First-principles data

compound  space group  system  method  remark  substitutional energy [eV]
V$_3$Co$_2$NiSi$_3$  P3m1  Pd incorporated on the Ni sublattice (Pd$_\text{Ni}$), 1-in-4 replacement  GGA-PBE  -  0.7
HgZnS$_2$  P3m1  In incorporated on the Hg sublattice (In$_\text{Hg}$) (site 1 of 2), 1-in-8 replacement  PBE+D4  doubtful: it includes the strain energy of another functional's geometry  -0.5
chalcopyrite CuGaSe$_2$  -  Zn incorporated on the Ga sublattice (Zn$_\text{Ga}$), 1-in-8 replacement  PBE+D3(BJ)  doubtful: it includes the strain energy of another functional's geometry  0.3
AlB2-type YB$_2$  -  S incorporated on the B sublattice (S$_\text{B}$), 1-in-16 replacement  r²SCAN  doubtful  -0.7
TiNbAl$_6$  P4/mmm  Sn incorporated on the Al sublattice (Sn$_\text{Al}$) (next to 8 Al and 4 Nb), 1-in-24 replacement  MACE-MPA-0 (machine-learned potential)  -  1.4
NaZnH3  Pm-3m  Cd substituting for Na, 1 in 8  GGA-PBEsol  -  2.7
Ge$_5$SiN$_8$  Pm  Al incorporated on the Ge sublattice (Al$_\text{Ge}$) (site 1 of 5), 1-in-10 replacement  GGA-PBE  -  -1.4
Ge$_3$Si$_3$N$_8$  P31c  Sb incorporated on the Si sublattice (Sb$_\text{Si}$), 1-in-6 replacement  PET-OMat-S (machine-learned potential)  -  5.8
YSc2InN4  I-4m2  Se substituting for N (next to 1 In, 3 Sc and 2 Y), 1 in 16  r²SCAN  -  3.0
WGeSi  I4mm  Sb incorporated on the Ge sublattice (Sb$_\text{Ge}$), 1-in-9 replacement  GGA-PBEsol  -  1.5
B2 NiGa  Pm-3m  Li substituting for Ni, 1 in 16  MACE-MPA-0 (machine-learned potential)  -  0.2
YSc$_2$N$_3$  Cmcm  Ge incorporated on the N sublattice (Ge$_\text{N}$) (next to 5 Sc and 1 Y), 1-in-12 replacement  GGA-PBE  -  5.4
ScGaAlInO$_6$  R3  Zr incorporated on the Sc sublattice (Zr$_\text{Sc}$), 1-in-4 replacement  MACE-MPA-0 (machine-learned potential)  -  0.4
Ga$_2$NP  P3m1  S incorporated on the P sublattice (S$_\text{P}$), 1-in-9 replacement  GGA-PBEsol  -  -0.7
PbCdTe$_2$  R$\bar{3}$m  Fe incorporated on the Pb sublattice (Fe$_\text{Pb}$), 1-in-7 replacement  SevenNet-l3i5 (machine-learned potential)  -  1.9
alpha-Ga$_4$GeO$_8$  -  Si incorporated on the Ga sublattice (Si$_\text{Ga}$) (6-fold site), 1-in-8 replacement  revPBE  doubtful: it includes the strain energy of another functional's geometry  -0.4
Y$_4$ZnP$_4$O  P$\bar{4}$3m  Cl incorporated on the O sublattice (Cl$_\text{O}$), 1-in-4 replacement  SevenNet-0+D3(BJ) (machine-learned potential)  -  4.3
CoAl$_3$  P4/mmm  Zn incorporated on the Co sublattice (Zn$_\text{Co}$), 1-in-8 replacement  GGA-PBEsol  -  1.5
Cu$_2$S  I4$_1$/amd  Cl incorporated on the S sublattice (Cl$_\text{S}$), biaxial ε$_∥$ = +0.75% on (001), doping level 1/8  GGA-PBE  doubtful: it includes the strain energy of another functional's geometry  1.1
TaMoS$_2$Se$_2$  P3m1  P incorporated on the S sublattice (P$_\text{S}$) (next to 3 Ta), 1-in-8 replacement  SevenNet-0 (machine-learned potential)  doubtful: it includes the strain energy of another functional's geometry  0.7
zinc blende GaN  -  O incorporated on the N sublattice (O$_\text{N}$), 1-in-16 replacement  TPSS  doubtful: it includes the strain energy of another functional's geometry  -1.1
WMoS$_4$  P$\bar{6}$m2  In incorporated on the W sublattice (In$_\text{W}$), 1-in-4 replacement  GGA-PBEsol  doubtful: it includes the strain energy of another functional's geometry  5.6
AlB2-type TaB$_2$  P6/mmm  Pb incorporated on the Ta sublattice (Pb$_\text{Ta}$), 1-in-8 replacement  PET-MAD-S 1.6 (machine-learned potential)  -  7.2
RuNiAgAl$_2$  I4mm  Cd incorporated on the Ag sublattice (Cd$_\text{Ag}$), 1-in-5 replacement  GGA-PBEsol  -  0.0
Li3TlTe3  Pm-3m  Hg substituting for Tl, 1 in 4  GGA-PBEsol  doubtful  0.1
MgCd$_2$Zn$_3$O$_6$  P3m1  Ag incorporated on the Cd sublattice (Ag$_\text{Cd}$) (site 2 of 2), 1-in-6 replacement  PW91  doubtful: it includes the strain energy of another functional's geometry  2.7
Si3C  R-3m  S substituting for C, 1 in 8  GGA-PBEsol  doubtful: the cell, or its vacuum, may be too small for this result  -0.6
InAg$_3$O$_2$  R$\bar{3}$m  Ni incorporated on the In sublattice (Ni$_\text{In}$), 1-in-4 replacement  r²SCAN  doubtful: it includes the strain energy of another functional's geometry  0.4
SnGeO$_2$  P4/nmm  N incorporated on the O sublattice (N$_\text{O}$) (next to 4 Sn), 1-in-16 replacement  SevenNet-l3i5 (machine-learned potential)  doubtful: it includes the strain energy of another functional's geometry  3.5
WGe$_2$  I4/mmm  Al incorporated on the Ge sublattice (Al$_\text{Ge}$), 1-in-18 replacement  optB86b-vdW  doubtful: it includes the strain energy of another functional's geometry  -0.6
Li  P$\bar{3}$m1  Ag at a substitutional site (Ag$_\text{Li}$), 1-in-72 replacement  GGA-PBE  doubtful: it includes the strain energy of another functional's geometry  -0.6
W$_4$S$_5$Te$_3$  P3m1  Ta incorporated on the W sublattice (Ta$_\text{W}$) (site 4 of 4), 1-in-12 replacement  PBE+D3(BJ)  -  -1.3